crystal & space group & case & theory & remark & result \\
\hline
Sc4Se3STe2 & C2 & +2% biaxial strain in the (010) plane & r2SCAN & doubtful & static dielectric constant 22.3 \\
PbGe$_{2}$Si$_{2}$ & Imm2 & - & PET-OMAD-S (machine-learned potential) & - & formation energy 0.21 eV per atom \\
ScTaAg & P4/nmm & - & r2SCAN & - & formation energy -0.10 eV per atom \\
SrInF$_{6}$ & Fm$\bar{3}$m & constrained to the CaInF$_{6}$ lattice & PET-MAD-S 1.6 (machine-learned potential) & without LO-TO splitting & highest zone-center phonon 600 cm⁻¹ \\
ordered Ga$_{0.25}$Al$_{0.75}$P$_{0.5}$As$_{0.5}$ & R3m & - & HSE06 & - & formation energy -0.62 eV per atom \\
BiMoN$_{3}$ & Pmc2$_{1}$ & - & r2SCAN & without LO-TO splitting & highest zone-center phonon 918 cm⁻¹ \\
Fe2NiTe3 & R-3c & - & r2SCAN & - & density of states within about 0.4 eV of the Fermi level 0.776 states/eV per atom; highest zone-centre vibration of the computed cell 231.0 cm⁻¹ \\
SnPbSi2O8 & C2/m & on the lattice of SnGeSi2O8 & PBEsol & - & theoretical band gap 2.48 eV \\